First-principles data

At the rev-vdW-DF2 level, Ru(10-15) with adsorbed CHC(C)C shows a shortest bond from adsorbate C to surface Ru of 1.98 Å, a longest C-C bond length within the adsorbate of 1.51 Å and a C-H bond length within the adsorbate of 1.10 Å.